First-principles data

r²SCAN+rVV10//rev-vdW-DF2 gives the reaction MoO2Br2* + Zn* → MoO2Br* + ZnBr* on Mo(110) precovered with 14.3 Zn per nm² (1.12 nm² cell) (remark: the same calculation in rev-vdW-DF2 missed its lab check on clean surfaces' barriers; the clean surface's value is doubtful; the top lies below the separated reactants or products) a ΔEa,app (covered − clean), with gas-phase reference states of 3.49 eV.
RPBE//rev-vdW-DF2 gives the reaction Ru(Me-amd)2(CO)2* → Ru(CH3NC(CH3)NCH2)(Me-amd)(CO)2* + H* on Ru(0001) precovered with 5.0 CH3 per nm² (1.59 nm² cell, Me-amd: N,N'-dimethylacetamidinate) (remark: the clean surface was searched harder than the layer; it binds differently on the clean surface) a ΔEa,app (covered − clean), with gas-phase reference states of 2.57 eV.
optB88-vdW//rev-vdW-DF2 gives the reaction Ti(N(CH3)2)2Cl2* → Ti(N(CH3)2)Cl2* + N(CH3)2* on Si-terminated C54-TiSi2(111) precovered with 13.9 H per nm² (1.36 nm² surface supercell) (remark: the same calculation in rev-vdW-DF2 missed its lab check on clean surfaces' barriers; the surface itself rearranges; the layer rearranges into a higher form than its reference, and a lower one may exist; may include a further rebuilding of the surface; getting through the layer probably has a higher barrier; it binds differently on the clean surface) a ΔEa,app (covered − clean), with gas-phase reference states of 1.16 eV.
RPBE//rev-vdW-DF2 gives the SiH3CH3* → SiH2CH3* + H* step on Co/Si-terminated CoSi(100) carrying 3.2 preadsorbed N,N'-dimethylacetamidinate (Me-amd) ligands per nm² (1.56 nm² cell, Me-amd: N,N'-dimethylacetamidinate) (remark: the layer has a lower arrangement that the search missed; the clean surface's cell may differ in width) a ΔEa,app (covered − clean), with gas-phase reference states of 1.90 eV.
optB88-vdW//rev-vdW-DF2 predicts that the reaction Rh(Me-amd)(CO)2* → Rh(CO)2* + Me-amd* on Rh(111) precovered with 10.2 Si per nm² (1.57 nm² cell, Me-amd: N,N'-dimethylacetamidinate) (remark: the same calculation in rev-vdW-DF2 missed its lab check on clean surfaces' barriers; the surface itself rearranges; it binds differently on the clean surface) has a ΔEa,app (covered − clean), with gas-phase reference states of -0.15 eV.
RPBE//rev-vdW-DF2 gives the reaction Ir(EtCp)(chd)* → Ir(chd)* + (EtCp)* on Ir(111) precovered with 5.0 O per nm² (1.61 nm² cell, chd: 1,3-cyclohexadiene) (remark: DFT didn't follow the whole path; the clean surface's value is doubtful) a ΔEa,app (covered − clean), with gas-phase reference states of 0.46 eV.
r²SCAN+rVV10//rev-vdW-DF2 gives the reaction Ni(CH2CHCH2)(Cp)* → Ni(cyclo[CCHCHCHCH])(CH2CHCH2)* + H* on Ni/Si-terminated NiSi(111) precovered with 4.3 I per nm² (1.16 nm² surface supercell) (remark: the same calculation in rev-vdW-DF2 missed its lab check on clean surfaces' barriers; the barrier may be too high, as the path starts above the reactants' lowest state; the layer rearranges into a higher form than its reference, and a lower one may exist; it binds differently on the clean surface) a ΔEa,app (covered − clean), with gas-phase reference states of 0.93 eV.
rev-vdW-DF2 gives the reaction CO2* → CO* + O* on Ni-terminated δ-Ni2Si(100) (axes b < a < c) precovered with 5.7 CO per nm² (1.05 nm² surface supercell) (remark: this method missed its lab check on clean surfaces' barriers; the layer rearranges into a higher form than its reference, and a lower one may exist; it binds differently on the clean surface) a ΔEa,app (covered − clean), with gas-phase reference states of 0.30 eV.
r²SCAN+rVV10//rev-vdW-DF2 predicts that Nb(CH3)3Cl2* → Nb(CH2)(CH3)2Cl2* + H* on Si-terminated NbSi2(10-12) with 13.7 Si/nm² preadsorbed (1.53 nm² surface supercell) (remark: the same calculation in rev-vdW-DF2 missed its lab check on clean surfaces' barriers; the layer has a lower arrangement that the search missed; it binds differently on the clean surface) has a ΔEa,app (covered − clean), with gas-phase reference states of 1.66 eV.
RPBE//rev-vdW-DF2 predicts that the reaction Rh(Me-amd)(CO)* → Rh(Me-amd)* + CO* on Si-terminated MnP-type RhSi(011) (axes b < a < c) precovered with 15.2 Si per nm² (1.58 nm² cell, Me-amd: N,N'-dimethylacetamidinate) (remark: the barrier may be far too high, as the path may not begin at the reactant's lowest pose; the surface itself rearranges) has a ΔEa,app (covered − clean), with gas-phase reference states of -1.07 eV.
RPBE//rev-vdW-DF2 predicts that the reaction Al(CH3)2Cl* → Al(CH3)2* + Cl* on Al-terminated Al3Ti(110) precovered with 3.6 CH3CH(CH3)O per nm² (1.4 nm² cell) (remark: the saddle has no imaginary mode on a rigid slab; the layer rearranges into a higher form than its reference, and a lower one may exist; it binds differently on the clean surface; the clean surface's value is doubtful) has a ΔEa,app (covered − clean), with gas-phase reference states of 1.62 eV.
optB88-vdW//rev-vdW-DF2 gives the reaction Ni(CH2CHCH2)2* → Ni(CH2CHCH2)(CH2CCH2)* + H* on Si-terminated NiSi2(111) precovered with 5.2 CH2CHCH2 per nm² (1.15 nm² cell) (remark: the same calculation in rev-vdW-DF2 missed its lab check on clean surfaces' barriers; the layer has a lower arrangement that the search missed; the surface itself rearranges; the search may have missed a lower arrangement of the layer; it binds differently on the clean surface) a ΔEa,app (covered − clean), with gas-phase reference states of 3.46 eV.
rev-vdW-DF2 gives SiHCl3* → SiHCl2* + Cl* over Si-terminated tetragonal MoSi2(112) in the presence of 8.1 CO per nm² (1.24 nm² surface supercell) (remark: this method missed its lab check on clean surfaces' barriers; the layer has a lower arrangement that the search missed; the barrier may be too high, as the path starts above the reactants' lowest state; the surface itself rearranges; counts from the reactant's rearranged layer; the top may be too high, as its layer is in a higher form than the reactant's; may include a further rebuilding of the surface; a lower path, on which other bonds change too, may exist; it binds differently on the clean surface) a ΔEa,app (covered − clean), with gas-phase reference states of 1.04 eV.
optB88-vdW//rev-vdW-DF2 predicts that the reaction RhCl(CO)2* → Rh(CO)2* + Cl* on Al/Rh-terminated RhAl(110) precovered with 15.8 Rh per nm² (1.01 nm² cell) (remark: the same calculation in rev-vdW-DF2 missed its lab check on clean surfaces' barriers; the clean surface's value is doubtful) has a ΔEa,app (covered − clean), with gas-phase reference states of -0.74 eV.
optB88-vdW//rev-vdW-DF2 gives the reaction Cu(P(CH3)3)(Cp)* + H* → Cu(P(CH3)3)* + CpH* on Al-terminated θ-CuAl2(001) precovered with 16.4 H per nm² (1.83 nm² surface supercell) (remark: the same calculation in rev-vdW-DF2 missed its lab check on clean surfaces' barriers; the barrier may be too high, as the path starts above the reactants' lowest state; the surface itself rearranges; the layer rearranges into a higher form than its reference, and a lower one may exist; may include a further rebuilding of the surface; DFT didn't follow the whole path; the clean surface's cell may differ in width; the clean surface's value is doubtful; it binds differently on the clean surface) a ΔEa,app (covered − clean), with gas-phase reference states of 1.55 eV.
r²SCAN+rVV10//rev-vdW-DF2 gives the reaction Pt(CH3)3(Cp)* → Pt(CH3)2(Cp)* + CH3* on Si-terminated PtSi(011) (axes b < a < c) precovered with 15.8 Si per nm² (1.58 nm² surface supercell) (remark: the same calculation in rev-vdW-DF2 missed its lab check on clean surfaces' barriers; the surface itself rearranges; the search may have missed a lower arrangement of the layer; it binds differently on the clean surface) a ΔEa,app (covered − clean), with gas-phase reference states of 0.84 eV.